a (010)-oriented PtBa2Si surface (space group #38) (film thickness 10.1 Å) was studied in SG4, where its work function equals 2.43 eV. Within HSE06, the (110) surface of Nb5Cr4Fe (space group P4/mmm) (8.6 Å film) is found to have a work function of 4.42 eV.